First-principles data

Q: What does rev-vdW-DF2//r2SCAN+rVV10 give for the reaction Hf(MeCp)2Me(OMe) → C14H19HfO* + H* (by C-H scission; Hf(MeCp)2Me(OMe) = methoxo(methyl)bis(methylcyclopentadienyl)hafnium) at a full inhibitor layer of ethanol (bound by EtOH → C2H5O* + ½ H2; 5.7 per nm²) on Ru(0001) (clean surface) (1.57 nm² supercell) (remark: not checked against measurements)?
A: The energy change of reaction from isolated reactants to adsorbed products is 0.91 eV.

Q: What does RPBE//rev-vdW-DF2 give for the splitting of CCHCHCC* into CHCHC* and C2* on the RuAl(100) surface with aluminum as the outermost layer (remark: not checked against measurements)?
A: The reaction energy with each species adsorbed separately is 0.46 eV.

Task: estimate the optB88-vdW//rev-vdW-DF2 result for cleavage of hydrogen from surface-bound CH2CHCHCH, with CHCHCHCH and H both staying adsorbed, on C54-TiSi2(111) terminated by silicon (remark: not checked against measurements; the surface itself rearranges).
Answer: reaction energy with each species adsorbed separately 0.14 eV

Task: estimate the rev-vdW-DF2 result for CH3NC(CH3)N* → CH3CNCH3* + N* on Ru/Si-terminated RuSi(110) with the CsCl structure (remark: not checked against measurements).
Answer: reaction energy with each species adsorbed separately 0.21 eV

Q: What does r2SCAN+rVV10 give for the etch step H(g) → H (on the site's neighbour Si), with none of the surface's bonds parted (the first reaction of H• near the Si-Si back bond of (*O)(*Si)(*SiH)SiH; O inserted in one of its back bonds) on H-terminated Si(100)-(2×1) (one H per dimer atom) (1.18 nm² surface cell) (remark: not checked against measurements)?
A: The reaction energy from separated reactants to product is -0.93 eV.

Q: What does r2SCAN+rVV10//rev-vdW-DF2 give for the reaction Ti(CH3NCH2)(N(CH3)2)Cl2* → Ti(N(CH3)2)Cl2* + CH3NCH2* on N/Ti-terminated TiN(100) (remark: this method puts whole depositions too far uphill)?
A: The reaction energy with each species adsorbed separately is 1.33 eV.

Q: What does optB88-vdW//rev-vdW-DF2 give for AlClI3(a) → AlI3(a) + Cl(a) on IrAl(110)-Al/Ir (remark: this method puts whole depositions too far uphill; a bond is so stretched that an adsorbate may be little more than its pieces)?
A: The reaction energy with each species adsorbed separately is 0.20 eV.

Task: estimate the optB88-vdW//rev-vdW-DF2 result for CH2CHCH(a) → CH2CHC(a) + H(a) on CoSi(100)-Co/Si (remark: not checked against measurements).
Answer: reaction energy with each species adsorbed separately 0.46 eV

Q: What does rev-vdW-DF2 give for C2* → 2 C* on the Mo(321) surface (remark: not checked against measurements)?
A: The reaction energy with each species adsorbed separately is 0.30 eV.

Q: What does r2SCAN+rVV10//rev-vdW-DF2 give for the reaction cyclo[C(CHC)CHCHCHCH]* → CHCHC(CHC)CHCH* on Ni(111) (remark: not checked against measurements)?
A: The reaction energy with each species adsorbed separately is 0.56 eV.

Q: What does RPBE//rev-vdW-DF2 give for the splitting of SiCl2CH3* into CH3* and SiCl2* on the TaSi2(10-12) surface with silicon as the outermost layer (remark: not checked against measurements)?
A: The reaction energy with each species adsorbed separately is 0.15 eV.

Q: What does optB88-vdW//r2SCAN+rVV10 give for the reaction OH* + PhCOOH → C7H5O2* + H2O (PhCOOH = benzoic acid) on a-SiO2 (4.1 OH/nm²) (1.45 nm² supercell) (remark: not checked against measurements; one patch of a glass that a learned potential made; the slab has a lower form)?
A: The energy change of reaction from isolated reactants to adsorbed products is -1.03 eV, the reaction energy to the fully separated products, referenced to the separated reactants is -0.35 eV and the by-product desorption energy is 0.68 eV.